DFT results

[rMS-RPBEl] Pt8La2P in Amm2, no. 38, under uniaxial strain of +2.4% in the [100] direction: density of states N(E) averaged over approximately EF ± 0.4 eV = 0.462 states/eV per atom
[v2-sregTM] MoNb2TaC4 in P-1, no. 2, C2/m ordered phase: density of states N(E) averaged over approximately EF ± 0.4 eV = 0.367 states/eV per atom
[GGA-PBEsol] CuCo6Ti5 in Immm, no. 71: density of states N(E) averaged over approximately EF ± 0.4 eV = 0.917 states/eV per atom
[HSE06] Pd9MnTa2 in I4/mmm, no. 139, ordering with I4/mmm symmetry, 56% of pairs unlike: density of states N(E) averaged over approximately EF ± 0.4 eV = 0.288 states/eV per atom, spin polarisation of the electronic states near the Fermi level = 15.26 %, largest single-site spin moment (m_max) = 4.547 μB
[r²SCAN] Pd2PtFe2Mn in P4mm, no. 99: density of states N(E) averaged over approximately EF ± 0.4 eV = 0.632 states/eV per atom, largest single-site spin moment (m_max) = 4.161 μB
[r2SCAN+D3(BJ)] W3VS6Se2 in P3m1, at 1 GPa: density of states N(E) averaged over approximately EF ± 0.4 eV = 0.089 states/eV per atom, spin polarisation of the electronic states near the Fermi level = -50.60 %, largest single-site spin moment (m_max) = 0.871 μB
[GGA-PBEsol] Mo2WTiSi2Ge6 in Imm2, no. 44: density of states N(E) averaged over approximately EF ± 0.4 eV = 0.328 states/eV per atom
[optB88-vdW] TiSiGe in P2/c, no. 13, -4.5% isotropic strain within the (010) plane: density of states N(E) averaged over approximately EF ± 0.4 eV = 0.389 states/eV per atom
[GGA-PBEsol] Zr3Sc6SO2 in C2/m, no. 12: density of states N(E) averaged over approximately EF ± 0.4 eV = 0.956 states/eV per atom
[BEEF-vdW] NiMnPd6S8 in P2/m, no. 10, under uniaxial strain of +0.5% in the [100] direction: density of states N(E) averaged over approximately EF ± 0.4 eV = 0.294 states/eV per atom, spin polarisation of the electronic states near the Fermi level = -20.54 %, largest single-site spin moment (m_max) = 3.723 μB
[LAK] V2MoSe8 in Cmm2: density of states N(E) averaged over approximately EF ± 0.4 eV = 0.364 states/eV per atom
[GGA-PBEsol] SnPdMgLi in F-43m, no. 216: density of states N(E) averaged over approximately EF ± 0.4 eV = 0.296 states/eV per atom
[SCAN+rVV10] MnHgTe2 in R-3m, spins parallel: density of states N(E) averaged over approximately EF ± 0.4 eV = 0.329 states/eV per atom, spin polarisation of the electronic states near the Fermi level = 55.98 %, largest single-site spin moment (m_max) = 3.664 μB
[r²SCAN] NiIr2 in Fmmm, no. 69: density of states N(E) averaged over approximately EF ± 0.4 eV = 1.167 states/eV per atom
[GGA-PBEsol] CuNi5Sb2 in R3m, no. 160, ordering with R3m symmetry, 25% of pairs unlike: density of states N(E) averaged over approximately EF ± 0.4 eV = 0.779 states/eV per atom, energy relative to the R-3m ordering with 100% unlike pairs = 94.86 meV per atom
[optB86b-vdW] WTiS3Se in P3m1, no. 156: density of states N(E) averaged over approximately EF ± 0.4 eV = 0.286 states/eV per atom
[r2SCAN+D3(BJ)-ATM] BiZr6Ti in R-3, no. 148: density of states N(E) averaged over approximately EF ± 0.4 eV = 1.405 states/eV per atom
[r²SCAN] RuPbO3 in Pnma, no. 62, at 8 gigapascals: density of states N(E) averaged over approximately EF ± 0.4 eV = 0.346 states/eV per atom, spin polarisation of the electronic states near the Fermi level = -58.77 %, largest single-site spin moment (m_max) = 1.194 μB
[N12] Zn5Sc6Si in Cmmm, no. 65 (remark: doubtful: the average over energy may be far from the value at the Fermi level itself, and can even change the other way): density of states N(E) averaged over approximately EF ± 0.4 eV = 0.731 states/eV per atom
[GGA-PBEsol] Al2Ti4CN in P-31m, no. 162, at 10 gigapascals: density of states N(E) averaged over approximately EF ± 0.4 eV = 0.405 states/eV per atom
[LAK] Al2Cu3Ti in P63/mmc, no. 194: density of states N(E) averaged over approximately EF ± 0.4 eV = 0.427 states/eV per atom
[optB88-vdW] Ni3PdTi2HfP4 in Pm, no. 6, -2% isotropic strain within the (001) plane: density of states N(E) averaged over approximately EF ± 0.4 eV = 0.366 states/eV per atom
[r²SCAN] SnIn2FeO6 in R-3, no. 148, antiferromagnetic order between adjacent (10-11) planes (remark: doubtful: the cells may be in different spin or electronic states, so their differences needn't come from the stated change): density of states N(E) averaged over approximately EF ± 0.4 eV = 0.160 states/eV per atom, energy relative to the ferromagnetically initialized state = -166.3 meV per Fe atom
[r²SCAN] ordered Nb3In0.25Al0.75 in Pmmm, no. 47, under uniaxial strain of -0.75% in the [010] direction: density of states N(E) averaged over approximately EF ± 0.4 eV = 1.138 states/eV per atom, strain energy Es = 0.720 meV per atom, longitudinal stress in uniaxial tension (+) or compression (−) = -1.265 GPa